DFT results

Q: What does r2SCAN+rVV10 give for Sr₂BiGeS₅ (space group Cmc2₁)?
A: The ΔE_f is -1.3 eV/atom.

Task: estimate the r²SCAN result for CaCo₄B₄ (space group P4₂/n).
Answer: net magnetic moment μ 0.1 Bohr magnetons per atom

Task: estimate the r²SCAN result for BaPtGeO₆ (space group P312).
Answer: abs(C_Q) for Ge 8.15 MHz, Ge NQR frequency ν_NQR (highest line) 1.36 MHz, electric field gradient V_zz at O 9.60 ×10²¹ V/m², EFG asymmetry parameter η at the O site 0.39, abs(C_Q) for O 5.94 MHz and O NQR frequency ν_NQR (highest line) 1.73 MHz

Task: estimate the r²SCAN result for La2HgC2 (space group C2/c).
Answer: ΔE_f -0.5 eV/atom

Q: What does r2SCAN+U+rVV10 give for TlSr₂MnCl₈ (space group P2/m)?
A: The hull distance is 141 meV atom⁻¹, the density is 3.34 g/cm^3 and the spin-orbit-corrected formation energy per atom is -1.928 eV/atom.

Task: estimate the r²SCAN result for PtCd₂Ga (space group P6₃/mmc).
Answer: Pt-5d N(E_F) per eV per Pt atom 0.12, Cd-4d N(E_F) per eV per Cd atom 0.006, Ga-4s N(E_F) per eV per Ga atom 0.059 and Ga-4p N(E_F) per eV per Ga atom 0.35

Q: What does r2SCAN+rVV10 give for Cs₂Au₃Sb₄ (space group Fmmm)?
A: The plasma frequency is 2.51 eV, the v_F,rms is 5.87 ×10⁵ m/s, the resistivity–mean free path product (ρλ) is 46.4 ×10⁻¹⁶ Ω m², the ω_p,min is 0.89 eV, the maximum plasma frequency is 3.31 eV and the ρ_0λ along the best axis is 28.2 ×10⁻¹⁶ Ω m².

Q: What does r²SCAN give for Rb₄HfO₄ (space group P1̄)?
A: The m_e* (26° from [101̄]) is 0.45 m₀, the conduction-band effective mass 19° off the ac-plane normal is 0.49 m₀ and the m_e* (9° from [101]) is 0.51 m₀.

Q: What does r2SCAN+rVV10 give for RbAgIBr₆ (space group Imm2)?
A: The NN Ag–Br separation is 2.53 Å, the NN I–Br separation is 2.64 Å and the NN Rb–Br separation is 3.40 Å.

Q: What does r²SCAN give for ScPt₃Ga₂ (space group P6₃/mmc)?
A: The total DOS at the Fermi energy calculated with SOC is 0.28 per eV per atom.

Q: What does r²SCAN give for Cu₂SiSe₃ (space group Cmc2₁)?
A: The hydrostatic pressure coefficient of the energy gap is 64.4 meV/GPa, the calculated hydrostatic deformation potential of the gap (dE_g/dlnV) is -4.62 eV, the calculated volume deformation potential of the minimum direct band gap is -4.67 eV and the B is 71.7 GPa.

Task: estimate the r²SCAN result for La₂RhGa₇ (space group P4̄m2).
Answer: reflectance at a wavelength of 450 nm 56 %, reflectance at a wavelength of 550 nm 63 %, reflectance at a wavelength of 633 nm 65 % and reflectance at a wavelength of 650 nm 65 %

Q: What does HSE give for SrAu₂Se₂ (space group I4₁/amd)?
A: The calculated E_g^dir is 2.50 eV, the calculated E_g^SOC is 2.05 eV and the calculated smallest same-k valence-to-conduction gap with SOC is 2.23 eV.

Q: What does HSE give for C₁₆H₁₆N₂O₂Pd (space group P2₁/c)?
A: The calculated electronic band gap is 3.0 eV.

Task: estimate the r²SCAN result for SmAuPb (space group P6₃/mmc).
Answer: density 12 g/cm^3

Q: What does r2SCAN+rVV10 give for Rb₂LaInBr₆ (space group P2₁/c)?
A: The electric field gradient V_zz at Rb is -1.77 ×10²¹ V/m², the EFG asymmetry parameter η at the Rb site is 0.66, the abs(C_Q) for Rb is 5.71 MHz, the Rb NQR frequency ν_NQR (highest line) is 3.05 MHz, the electric field gradient V_zz at La is 1.41 ×10²¹ V/m² and the EFG asymmetry parameter η at the La site is 0.98.